Relaxed structures from a DFT study of an In dangling bond (backed by two As and one O) near the interface of HfO2 on In-terminated InAs(001)

They can include metastable forms and reference structures, such as a clean host or a free molecule. Learned potentials proposed many of the starting structures, and made any amorphous part.

A reaction's end (As40ClH2Hf42In48O95, net moment 1 μB), relaxed in HSE06:
228
Lattice="12.2171 0 0 0 12.2171 0 -0.5656 0.4822 28.2393" pbc="T T T"
O 0.866 0.747 0.038
In 12.021 2.764 0.231
In 5.911 3.288 0.2
In 8.615 6.897 0.409
In 9.304 11.888 0.439
In 2.876 0.146 0.683
In 2.728 6.549 0.777
As 10.652 7.981 1.626
As 1.19 4.638 1.725
As 7.365 4.914 1.721
As 10.363 1.616 1.848
As 7.355 10.796 1.787
As 4.56 1.702 1.921
As 4.514 8.046 1.869
As 1.32 10.733 2.014
In 11.883 6.236 3.21
In 2.877 3.247 3.252
In 8.842 3.293 3.263
In 9.006 9.294 3.256
In 5.954 0.119 3.424
In 11.989 0.139 3.36
In 5.87 6.343 3.361
In 2.88 9.297 3.5
As 1.329 1.722 4.807
As 10.414 4.743 4.822
As 4.32 4.796 4.845
As 1.25 7.7 4.83
As 7.453 7.836 4.848
As 7.427 1.734 4.887
As 10.425 10.856 4.87
As 4.401 10.867 4.969
In 11.999 3.227 6.331
In 11.981 9.296 6.341
In 2.81 0.202 6.385
In 8.935 0.175 6.411
In 5.847 3.256 6.37
In 2.781 6.263 6.415
In 8.912 6.274 6.373
In 5.938 9.322 6.438
As 4.307 1.746 7.907
As 10.491 1.703 7.885
As 1.229 4.77 7.936
As 7.353 4.796 7.903
As 4.343 7.801 7.902
As 10.429 7.804 7.888
As 1.311 10.822 7.865
As 7.442 10.854 7.972
In 5.82 0.171 9.4
In 8.951 3.272 9.355
In 11.978 12.318 9.392
In 2.785 3.264 9.457
In 5.839 6.311 9.488
In 11.922 6.321 9.474
In 2.834 9.325 9.454
In 8.947 9.277 9.517
As 7.395 1.746 10.794
As 1.224 1.689 10.889
As 10.351 4.825 10.973
As 4.238 4.854 10.994
As 1.22 7.876 10.982
As 10.584 10.734 10.986
As 4.39 10.819 10.966
As 7.361 7.798 11.063
In 8.892 12.317 12.203
In 5.946 3.342 12.322
In 11.872 3.206 12.388
In 2.774 12.363 12.364
In 2.642 6.351 12.581
In 8.863 6.296 12.663
In 5.868 9.325 12.681
In -0.081 9.371 12.782
As 4.425 1.717 13.633
As 10.196 1.705 13.748
As 7.646 10.874 13.941
As 1.173 4.614 14.002
As 7.276 4.703 14.135
As 4.103 7.911 14.098
As 10.516 7.703 14.206
As 1.47 11.065 14.205
In 5.891 12.418 15.134
In 3.061 3.229 15.226
In 11.813 0.448 15.323
In 8.502 2.752 15.525
In 11.482 5.574 15.535
In 5.57 6.197 15.509
In 9.333 9.54 15.702
Cl 6.793 8.399 15.917
In 3.22 9.72 15.943
O 11.109 10.823 16.044
O 10.075 4.138 16.127
O 3.893 4.937 16.071
O 4.983 10.937 16.236
O 6.666 1.725 16.43
O 2.676 1.758 16.562
O -0.16 1.975 16.805
O 9.398 1.735 17.202
O 1.609 9.29 17.309
H 8.751 9.597 17.335
O 11.019 8.33 17.642
O 11.8 5.358 17.691
O 5.638 6.227 17.698
O 8.507 6.489 17.687
Hf -0.251 10.121 17.74
Hf 10.712 3.233 17.839
O 4.15 9.039 17.804
Hf 1.466 1.706 18.028
Hf 3.877 5.268 18.089
Hf 5.708 10.323 18.135
Hf 5.862 1.822 18.29
O 4.679 3.335 18.317
O 0.832 11.953 18.308
Hf 10.289 6.727 18.535
O 7.569 11.387 18.505
O 4.971 12.282 18.498
O 2.281 3.901 18.576
O 2.307 6.53 18.71
O 10.215 10.972 18.665
Hf 9.097 0.499 18.814
Hf 7.117 6.793 18.968
O 6.931 8.867 19.048
Hf 2.603 8.676 19.084
O 0.116 3.082 19.206
O 9.788 4.581 19.184
O 7.57 2.044 19.281
Hf 0.788 5.154 19.453
O 2.628 1.277 19.663
O 10.048 2.118 19.662
O 0.511 9.617 19.68
Hf 8.686 9.95 19.677
O 2.936 10.581 19.771
O 9.061 7.783 19.874
O 11.793 6.839 20.013
O 4.359 5.092 20.074
O 7.266 5.086 20.096
Hf 3.477 3.208 20.25
O 4.352 7.906 20.185
O 5.375 10.449 20.199
Hf 8.488 3.507 20.337
O 5.064 1.894 20.433
Hf 1.257 11.51 20.385
Hf 4.274 12.113 20.441
O 11.769 12.531 20.606
O 9.008 11.845 20.749
O 2.144 4.914 21.004
Hf 11.556 2.374 21.113
O 1.864 7.864 21.118
O 10.252 9.541 21.233
Hf -0.028 8.429 21.273
O -0.274 4.518 21.416
Hf 3.479 6.511 21.419
O 6.904 7.307 21.495
Hf 5.647 8.905 21.468
O 7.702 9.764 21.685
O 1.261 2.525 21.822
O 2.678 12.18 21.818
O 5.83 12.342 21.893
O 9.737 3.235 22.007
O 6.987 3.296 22.033
Hf 8.896 7.967 22.008
O 8.901 5.861 22.059
Hf 10.591 11.512 22.076
O 0.421 10.453 22.177
O 3.752 2.91 22.291
Hf 6.92 5.319 22.329
O 5.016 5.62 22.529
Hf 5.533 1.96 22.586
O 11.196 1.173 22.72
O 10.877 7.462 22.662
Hf 10.578 5.1 22.819
O 4.251 8.063 22.77
Hf 1.434 4.465 22.891
Hf 7.18 11.399 23.128
Hf 2.349 1.451 23.212
O 5.61 10.104 23.21
O 2.745 5.886 23.318
O 9.056 12.251 23.423
O 0.1 5.634 23.836
Hf 9.841 1.953 23.974
O 8.625 8.066 23.979
O 10.859 10.622 24.049
O 4.103 1.05 24.1
O 6.726 1.069 24.071
O 11.098 3.521 24.145
O 1.903 3.156 24.327
O 1.049 0.432 24.362
O 6.889 5.351 24.351
Hf 4.534 6.159 24.431
Hf 0.739 10.602 24.368
Hf 4.285 9.261 24.534
O 9.848 5.747 24.693
O 0.402 8.601 24.709
O 2.761 10.582 24.705
Hf 10.608 7.842 24.801
O 8.402 3.029 24.907
O 7.767 10.536 24.951
O 5.773 7.829 25.061
O 3.207 7.665 25.264
O 4.147 4.559 25.434
O 10.643 0.954 25.525
Hf 9.617 11.209 25.642
Hf 11.601 4.825 25.719
Hf 7.497 8.587 25.713
Hf 7.011 1.822 25.94
Hf 8.265 4.881 25.878
O 9.71 9.141 26.042
O 5.049 10.442 26.049
Hf 3.92 12.248 25.988
Hf 1.364 7.388 26.106
O 1.392 5.356 26.182
O 11.551 6.833 26.246
Hf 0.345 1.018 26.285
Hf 2.55 3.684 26.29
O 0.24 11.127 26.325
O 2.437 1.442 26.53
O 8.225 0.493 26.65
O 0.288 3.142 26.58
O 8.101 6.761 26.63
O 5.294 1.248 26.679
O 6.912 3.64 26.97
O 10.056 4.346 26.979
H 2.892 6.725 27.439
O 6.927 8.909 27.66
O 10.091 11.177 27.669
O 1.003 8.463 27.756
O 3.521 11.492 27.862
O 3.392 4.062 27.993
In -0.385 10.05 28.166
In 5.187 10.114 28.2

A reaction's end (As40ClHHf42In48O95), relaxed in HSE06:
227
Lattice="12.2171 0 0 0 12.2171 0 -0.5656 0.4822 28.2393" pbc="T T T"
O 0.89 0.739 0.05
In 5.914 3.29 0.237
In 12.052 2.757 0.257
In 8.625 6.888 0.428
In 9.316 11.892 0.458
In 2.88 0.122 0.725
In 2.749 6.544 0.783
As 10.667 7.976 1.632
As 1.214 4.637 1.735
As 7.385 4.911 1.74
As 7.367 10.794 1.79
As 10.383 1.616 1.861
As 4.569 1.694 1.934
As 4.532 8.04 1.879
As 1.324 10.715 2.042
In 11.909 6.239 3.218
In 2.902 3.251 3.267
In 8.871 3.297 3.282
In 9.028 9.301 3.26
In 5.981 0.123 3.43
In 12.01 0.144 3.38
In 5.899 6.351 3.379
In 2.904 9.293 3.518
As 1.359 1.726 4.819
As 10.448 4.747 4.834
As 1.276 7.696 4.844
As 7.454 1.735 4.896
As 4.349 4.799 4.855
As 7.488 7.845 4.859
As 10.449 10.855 4.88
As 4.43 10.871 4.975
In 12.039 3.238 6.338
In 12.015 9.303 6.343
In 2.848 0.211 6.387
In 8.966 0.183 6.412
In 5.878 3.26 6.37
In 2.812 6.266 6.419
In 8.957 6.291 6.375
In 5.973 9.336 6.437
As 10.531 1.706 7.884
As 4.34 1.755 7.92
As 7.391 4.81 7.893
As 4.386 7.805 7.899
As 10.487 7.804 7.907
As 1.353 10.826 7.867
As 1.275 4.772 7.955
As 7.474 10.868 7.983
In 8.995 3.296 9.316
In 5.857 0.189 9.4
In 2.89 9.336 9.433
In -0.186 12.334 9.373
In 2.824 3.273 9.469
In 5.874 6.312 9.468
In 11.994 6.336 9.488
In 8.992 9.288 9.491
As 7.428 1.796 10.772
As 1.262 1.695 10.906
As 10.408 4.819 10.958
As 4.294 4.862 11.012
As 7.41 7.799 11.042
As 1.347 7.857 11.01
As 10.635 10.742 10.969
As 4.413 10.842 10.974
In 8.978 12.394 12.102
In 5.992 3.365 12.333
In 11.925 3.23 12.388
In 2.805 12.382 12.377
In 8.907 6.279 12.604
In 2.786 6.376 12.643
In 5.925 9.343 12.602
In 0.011 9.381 12.706
As 4.459 1.738 13.644
As 10.226 1.729 13.746
As 7.639 10.997 13.817
As 1.226 4.642 14.016
As 10.625 7.652 14.116
As 7.334 4.728 14.161
As 4.267 7.978 14.185
As 1.483 11.075 14.226
In 3.075 3.222 15.241
In 5.88 12.427 15.157
In 11.82 0.451 15.312
In 9.419 9.657 15.264
In 8.518 2.741 15.519
In 5.617 6.18 15.537
In 11.515 5.543 15.552
In 3.193 9.758 15.958
O 11.006 10.829 16.035
O 10.077 4.135 16.145
O 3.93 4.945 16.063
O 4.983 10.939 16.243
O 6.679 1.721 16.445
Cl 7.281 8.844 16.363
O 2.681 1.746 16.573
O -0.161 1.983 16.792
O 9.407 1.7 17.198
O 1.552 9.269 17.304
O 10.878 8.325 17.586
O 11.783 5.361 17.704
O 5.628 6.32 17.684
O 8.446 6.428 17.75
Hf -0.326 10.069 17.734
Hf 10.704 3.212 17.848
O 4.131 9.047 17.796
Hf 1.45 1.682 18.024
Hf 3.865 5.3 18.076
Hf 5.706 10.328 18.151
Hf 5.85 1.832 18.294
O 4.688 3.368 18.311
O 0.773 11.941 18.297
Hf 10.241 6.705 18.54
O 7.571 11.324 18.507
O 4.971 12.286 18.495
O 2.279 3.927 18.558
O 10.119 10.86 18.634
O 2.286 6.542 18.691
Hf 9.089 0.466 18.803
Hf 7.083 6.78 19.05
Hf 2.582 8.676 19.075
O 0.115 3.07 19.205
O 9.775 4.554 19.199
O 6.862 8.858 19.231
O 7.569 1.997 19.279
Hf 0.776 5.152 19.453
O 2.628 1.307 19.652
O 10.038 2.089 19.653
O 0.452 9.599 19.667
O 2.896 10.594 19.737
Hf 8.626 9.95 19.793
O 9.036 7.777 19.893
O 11.765 6.842 19.999
O 7.244 5.048 20.118
O 4.359 5.13 20.051
Hf 3.483 3.227 20.226
O 4.321 7.919 20.183
O 5.331 10.475 20.217
Hf 8.476 3.472 20.345
O 5.062 1.903 20.42
Hf 1.211 11.476 20.387
Hf 4.239 12.133 20.44
O 11.732 12.51 20.602
O 9.003 11.839 20.748
O 2.147 4.903 20.994
Hf 11.541 2.36 21.115
O 1.84 7.86 21.111
Hf -0.055 8.411 21.28
O 10.224 9.526 21.274
O -0.282 4.519 21.409
Hf 3.472 6.516 21.424
O 6.891 7.282 21.517
Hf 5.644 8.908 21.451
O 7.69 9.762 21.747
O 1.226 2.513 21.836
O 2.635 12.172 21.801
O 5.801 12.348 21.906
O 9.733 3.22 22.002
Hf 8.881 7.934 22.046
O 6.984 3.269 22.051
O 8.889 5.839 22.073
Hf 10.573 11.501 22.106
O 0.398 10.433 22.174
O 3.726 2.893 22.269
Hf 6.91 5.29 22.357
O 5.002 5.582 22.524
Hf 5.508 1.954 22.602
O 11.179 1.16 22.724
O 10.867 7.437 22.672
Hf 10.573 5.081 22.827
O 4.26 8.04 22.767
Hf 1.431 4.454 22.886
Hf 2.323 1.44 23.214
O 5.578 10.101 23.207
Hf 7.138 11.405 23.184
O 2.733 5.884 23.312
O 9.03 12.243 23.427
O 0.095 5.612 23.841
Hf 9.833 1.935 23.996
O 8.617 8.047 24.003
O 4.083 1.042 24.093
O 6.698 1.062 24.097
O 11.083 3.505 24.15
O 10.85 10.625 24.068
O 1.892 3.148 24.323
O 1.03 0.416 24.363
O 6.874 5.341 24.368
Hf 4.527 6.146 24.426
Hf 0.729 10.588 24.39
Hf 4.276 9.247 24.54
O 9.843 5.734 24.7
O 0.386 8.585 24.719
O 2.751 10.569 24.704
Hf 10.6 7.823 24.825
O 8.389 3.017 24.912
O 7.75 10.525 24.979
O 5.764 7.818 25.07
O 3.194 7.65 25.256
O 4.138 4.539 25.411
O 10.64 0.938 25.537
Hf 11.597 4.808 25.727
Hf 7.483 8.57 25.738
Hf 9.607 11.197 25.67
Hf 8.268 4.867 25.902
Hf 7.004 1.818 25.965
Hf 3.908 12.238 25.994
Hf 1.361 7.372 26.116
O 9.704 9.13 26.056
O 5.037 10.426 26.054
O 1.388 5.341 26.189
Hf 0.348 1.005 26.301
Hf 2.552 3.67 26.291
O 11.547 6.814 26.261
O 0.247 11.113 26.34
O 2.433 1.438 26.509
O 0.28 3.127 26.586
O 8.1 6.749 26.642
O 8.224 0.486 26.663
O 5.284 1.233 26.68
O 6.912 3.631 26.99
O 10.047 4.336 26.982
H 2.897 6.719 27.436
O 6.924 8.895 27.676
O 10.098 11.174 27.682
O 1.01 8.452 27.762
O 3.514 11.49 27.866
O 3.408 4.063 27.978
In -0.38 10.035 28.193
In 5.185 10.11 28.215
